adsorbate-free W (110) facet, surface W atom (bonded to 10 W, and to W of the adsorbate; level with the adsorbate-free surface's top heavy atom) beside the adsorbed product of the step WF5* → WF4* + F* (earlier: WF6 dissociates at its bond to F), areal coverage of 0.88 per square nanometer
functional: r²SCAN ΔSCF on r²SCAN+rVV10 geometries
remark: its lab check passed, but had no case like this; the product may have lower forms
core-level W 4f7/2 binding energy (from the Fermi level, calibrated to one measured line): 31.05 eV
core-level W 4f7/2 binding-energy shift (relative to the substrate's own line): -0.34 eV
initial-state part of the W 4f7/2 shift (relative to the substrate's own line): -0.34 eV
final-state (screening) part of the W 4f7/2 shift (relative to the substrate's own line): 0.00 eV

gaseous GaCl2(NH2), name: amidodichlorogallium
functional: binary-encounter-Bethe (BEB) theory on G0W0 levels//ωB97X-D3(BJ)
remark: not checked against measurements
total electron-impact ionization cross section at 100 eV: 11.5 Å²
total electron-impact ionization cross section at 200 eV: 9.36 Å²
total electron-impact ionization cross section at 500 eV: 5.74 Å²
total electron-impact ionization cross section at 1000 eV: 3.58 Å²

alpha-calcium fluoride, F_i, spin magnetic moments of 1 and 0 μB in charge states 0 and -1, respectively
functional: DFT-r2SCAN
remark: such values missed their lab check
effective phonon energy (charge 0, along the 0/-1 configuration coordinate): 34 meV
relaxation energy (charge -1, from the geometry of charge 0): 2.30 eV
Huang Rhys factor (charge -1, from the geometry of charge 0): 54
effective phonon energy (charge -1, along the 0/-1 configuration coordinate): 39 meV
emission width at 0 K (electron capture at charge 0): 0.83 eV

amorphous Ga-Zn oxide (Ga:Zn = 5:1), O atom (bonded to 2 Ga and 1 Zn; 3.10 Å from the defect) at an O vacancy (charge 0; the missing O was bonded to 3 Ga; nearest metals Ga at 1.5 Å, Ga at 1.6 Å, Ga at 2.8 Å, Ga at 3.1 Å and Ga at 3.7 Å)
functional: LAK on r²SCAN geometries
remark: such values missed their lab check; a learned potential made the glass
quadrupole coupling C_Q of ¹⁷O: 4.22 MHz

zinc-blende boron nitride, (C_B + C_N) complex, lowest formation energy configuration for each q
functional: DFT-r2SCAN
remark: not checked against measurements
relaxation volume (charge 0): 0.3 Å³
slope of the formation energy with tensile biaxial strain in the (001) plane (charge 0): -11 meV/%
slope of the formation energy with tensile strain under uniaxial stress along [110] (charge 0, minimum over orientations): -7 meV/%
slope of the formation energy with tensile strain under uniaxial stress along [110] (charge 0, maximum over orientations): -4 meV/%

SiO2 on strained Si0.5Ge0.5(001), lattice-matched in-plane to Si, Si dangling bond (backed by two Si and one Ge, a centre of the Pb family) near the interface, 0.9 Å into the Si0.5Ge0.5 from interface 1, total charge 0, reaction: Si-H → bare Si + H in a nearby bond
functional: r²SCAN + transition-state theory with a kT/h prefactor
remark: one path at one site in one model; more than one step, with one saddle converged; the products have a lower arrangement; the same calculation in HSE06 missed its lab check
log10 of the zero-point-corrected reverse rate per second (at 125 °C): 6.3
log10 of the zero-point-corrected reverse rate per second (at 400 °C): 9.3

β-gallium oxide, O vacancy, threefold-coordinated O site (two tetrahedral Ga neighbors), +2 charge state
functional: PBEsol (partly with r²SCAN force constants) + T-matrix
remark: not checked against measurements; the defect's scattering is probably a little low; a charged defect's resonance can depend on the cell's size; a lower structure may have been missed; this charge state may not be the stable one
lowest resonant phonon-scattering frequency (sharp or broad, from the scattering phase shifts): 2.1 THz

GaP (gallium phosphide), Ir_Ga, Δμi = 0 for all elements, relative to the elemental phases
functional: r²SCAN with HSE06 band edges
remark: not checked against measurements
formation energy with Fermi level in mid gap: 1.73 eV
most stable charge with Fermi level in mid gap: 0.00 e

monoclinic hafnium oxide [P2_1/c, monoclinic], (La_Hf + W_Hf) complex, charge 0, spin 1/2, about C1 symmetry, nucleus: La with 7 O at 2.25 to 2.44 Å, part of the defect, 3.36 Å from the atom with the most spin
functional: DD-PBE0 on HSE06 geometries
remark: hardly checked against measurements for such a metal; the isotropic part lacks core polarization
isotropic ¹³⁹La hyperfine coupling a: 14.3 MHz
axial ¹³⁹La hyperfine coupling b (A∥ = a + 2b): 1.39 MHz

non-crystalline In–Ga–Zn oxide with [In]:[Ga]:[Zn] = 1:4:1, Ga atom (bonded to 5 O at 1.86 to 2.00 Å), defect-free, melt-quenched sample 8
functional: DFT-r2SCAN
remark: such values missed their lab check; a learned potential made the glass
quadrupole coupling C_Q of ⁷¹Ga: -7.2 MHz
field-gradient asymmetry η: 0.51

amorphous InGaZnO4 slab bearing 6.9 OH per square nanometer of surface, band of the bend of OH bonded to Ga and Mo (the higher in wavenumber of 2 such; one mode per cell) at the reacting site after the step O-H* + MoO2Cl2 → O-MoO2Cl* + HCl, simulation cell of 1.2 nm²
functional: r²SCAN+rVV10
remark: such values missed their lab check in r2SCAN+rVV10; one small patch, and a learned potential made the glass; the product may have lower forms
harmonic wavenumber: 893 cm-1
harmonic wavenumber with D in place of H: 680 cm-1

the reaction N2O* → N2* + O* on Ru(0001) precovered with 9.8 CO per nm², 1.02 nm² cell
functional: r²SCAN+rVV10//rev-vdW-DF2
remark: the same calculation in rev-vdW-DF2 missed its lab check on clean surfaces' barriers
activation barrier from the adsorbed reactant: 0.54 eV
reverse activation barrier from the separately adsorbed products: 3.43 eV
energy of the transition state relative to the gas-phase reactant: -0.39 eV
energy of the transition state less that on the clean surface, both relative to the gas: 1.05 eV

the aqueous oxidation of the In-P bond of In(OH)2(H2O)-PH2 (a cluster model of InP) by H2O2 with H3O⁺, 3 further explicit waters, etchant at 1 mol/L, its parts already together, multistep oxidation
functional: ωB97M-V/C-PCM//B3LYP-D4
remark: this method missed its lab check; probably too high, as this functional overestimates saddles with a long O-O bond; the metal has fewer neighbors than in many solids, so may react far more easily than its film; the metal may hold too few waters; ωB97M-V's barriers on metals are below measured ones
Gibbs energy barrier at 25 °C (largest rise from the reactants or any minimum reached first): 105.9 kJ/mol
log10 of the Eyring rate per bond in s⁻¹ (25 °C, 1 mol/L of preassociated etchant): -5.8

a shorted capacitor of wurtzite Al0.75Y0.25N (0001) between N-ended ZrN(111) electrodes, 8 cation planes thick, ordered alloy with zigzag chains of the rarer cation, rock-salt ZrN strained to fit the film, single domain
functional: PBEsol on r²SCAN+rVV10 geometries
remark: not checked against measurements; an electrode reconstructed; an interface reacted
out-of-plane electric field in the film (negative if it opposes the polarization): -4.1 MV/cm

amorphous SiO2 with 4.1 OH per nm², reaction (O)2GaMe* + H2O → (O)2Ga(OH)* + CH4 (co-reactant's ligand exchange; following O-H* + GaMe3 → O-GaMe2* + CH4 and then O-H* + O-GaMe2* → (O)2GaMe* + CH4; the grafted Ga is bonded to two O of the surface), 1.45 nm² cell
functional: transition-state theory on rev-vdW-DF2//r²SCAN+rVV10
remark: r2SCAN+rVV10 missed its lab check on barriers; one patch of a glass that a learned potential made
log10 of the rate constant of crossing the barrier in s⁻¹ (from the adsorbed state, 400 °C): 1.5

SiF* on Rh(100)
functional: optB88-vdW//rev-vdW-DF2
remark: the same calculation in rev-vdW-DF2 missed its lab check
formation energy (against HF(g), SiH4(g) and H2(g)): -3.75 eV